r²SCAN gives Zr6Co2Rh in Immm an ω_p of 1.96 eV, a root-mean-square Fermi velocity of 1.97 ×10⁵ m/s, a ρ·λ of 27.3 ×10⁻¹⁶ Ω m², a minimum unscreened plasma frequency of 1.66 eV, an ω_p,max of 2.29 eV and a ρλ product along the best axis of 21.5 ×10⁻¹⁶ Ω m².
r²SCAN predicts that Rh₄Pt₃Cu in C2/m has an ω_p of 4.07 eV, a root-mean-square Fermi velocity of 2.73 ×10⁵ m/s, a ρ·λ of 8.92 ×10⁻¹⁶ Ω m², a minimum unscreened plasma frequency of 3.64 eV, an ω_p,max of 4.33 eV and a ρλ product along the best axis of 8.10 ×10⁻¹⁶ Ω m².
r²SCAN gives Rh₂ZnAl in Fm3̄m an ω_p of 6.23 eV, a root-mean-square Fermi velocity of 8.64 ×10⁵ m/s and a ρ·λ of 11.4 ×10⁻¹⁶ Ω m².
r²SCAN gives HfRuGa in P6̄2m an ω_p of 3.44 eV, a root-mean-square Fermi velocity of 3.32 ×10⁵ m/s, a ρ·λ of 15.3 ×10⁻¹⁶ Ω m², a minimum unscreened plasma frequency of 3.29 eV, an ω_p,max of 3.73 eV and a ρλ product along the best axis of 13.3 ×10⁻¹⁶ Ω m².
r2SCAN+rVV10 gives MoBi₂S in C2/m an ω_p of 3.49 eV, a root-mean-square Fermi velocity of 6.87 ×10⁵ m/s, a ρ·λ of 33.3 ×10⁻¹⁶ Ω m², a minimum unscreened plasma frequency of 0.93 eV, an ω_p,max of 5.73 eV and a ρλ product along the best axis of 13.9 ×10⁻¹⁶ Ω m².
r²SCAN gives Zr₂Mo₄In₃C₃ in C2/c an ω_p of 2.35 eV, a root-mean-square Fermi velocity of 2.59 ×10⁵ m/s, a ρ·λ of 24.4 ×10⁻¹⁶ Ω m², a minimum unscreened plasma frequency of 1.68 eV, an ω_p,max of 2.65 eV and a ρλ product along the best axis of 19.5 ×10⁻¹⁶ Ω m².
r²SCAN gives ScNiPtZn in I4̄m2 an ω_p of 5.07 eV, a root-mean-square Fermi velocity of 6.65 ×10⁵ m/s, a ρ·λ of 13.0 ×10⁻¹⁶ Ω m², a minimum unscreened plasma frequency of 3.54 eV, an ω_p,max of 7.23 eV and a ρλ product along the best axis of 6.22 ×10⁻¹⁶ Ω m².
r²SCAN predicts that Y₄MgAuZn₂ in R3̄m has an ω_p of 3.31 eV, a root-mean-square Fermi velocity of 3.90 ×10⁵ m/s, a ρ·λ of 18.7 ×10⁻¹⁶ Ω m², a minimum unscreened plasma frequency of 3.29 eV, an ω_p,max of 3.34 eV and a ρλ product along the best axis of 18.3 ×10⁻¹⁶ Ω m².
r²SCAN predicts that Sc₂NiOs₃ in R3̄m has an ω_p of 3.94 eV, a root-mean-square Fermi velocity of 4.37 ×10⁵ m/s, a ρ·λ of 14.5 ×10⁻¹⁶ Ω m², a minimum unscreened plasma frequency of 2.12 eV, an ω_p,max of 4.59 eV and a ρλ product along the best axis of 11.0 ×10⁻¹⁶ Ω m².
r²SCAN predicts that TiPt₃Zn₂ in P4/mmm has an ω_p of 4.55 eV, a root-mean-square Fermi velocity of 5.60 ×10⁵ m/s, a ρ·λ of 14.9 ×10⁻¹⁶ Ω m², a minimum unscreened plasma frequency of 4.46 eV, an ω_p,max of 4.73 eV and a ρλ product along the best axis of 14.5 ×10⁻¹⁶ Ω m².
r²SCAN gives Cu₃Au₄Al₂ in C2/m an ω_p of 6.96 eV, a root-mean-square Fermi velocity of 10.2 ×10⁵ m/s, a ρ·λ of 10.7 ×10⁻¹⁶ Ω m², a minimum unscreened plasma frequency of 6.56 eV, an ω_p,max of 7.34 eV and a ρλ product along the best axis of 9.87 ×10⁻¹⁶ Ω m².
r²SCAN gives SrCo2In5 in Immm an ω_p of 2.59 eV, a root-mean-square Fermi velocity of 4.53 ×10⁵ m/s, a ρ·λ of 36.7 ×10⁻¹⁶ Ω m², a minimum unscreened plasma frequency of 1.73 eV, an ω_p,max of 3.53 eV and a ρλ product along the best axis of 21.9 ×10⁻¹⁶ Ω m².
r²SCAN gives Y2Cu2SnGe in P3m1 an ω_p of 1.89 eV, a root-mean-square Fermi velocity of 4.78 ×10⁵ m/s, a ρ·λ of 74.4 ×10⁻¹⁶ Ω m², a minimum unscreened plasma frequency of 1.18 eV, an ω_p,max of 2.16 eV and a ρλ product along the best axis of 59.3 ×10⁻¹⁶ Ω m².
r²SCAN gives La6Ru2Pd in C2/m an ω_p of 3.36 eV, a root-mean-square Fermi velocity of 3.84 ×10⁵ m/s, a ρ·λ of 17.5 ×10⁻¹⁶ Ω m², a minimum unscreened plasma frequency of 2.79 eV, an ω_p,max of 3.77 eV and a ρλ product along the best axis of 14.0 ×10⁻¹⁶ Ω m².
r²SCAN predicts that MgRhZn in Amm2 has an ω_p of 4.89 eV, a root-mean-square Fermi velocity of 7.50 ×10⁵ m/s, a ρ·λ of 16.1 ×10⁻¹⁶ Ω m², a minimum unscreened plasma frequency of 3.96 eV, an ω_p,max of 6.09 eV and a ρλ product along the best axis of 10.5 ×10⁻¹⁶ Ω m².
r²SCAN gives Pd₇Zn in I4/mmm an ω_p of 5.14 eV, a root-mean-square Fermi velocity of 3.60 ×10⁵ m/s, a ρ·λ of 8.73 ×10⁻¹⁶ Ω m², a minimum unscreened plasma frequency of 4.34 eV, an ω_p,max of 5.50 eV and a ρλ product along the best axis of 7.65 ×10⁻¹⁶ Ω m².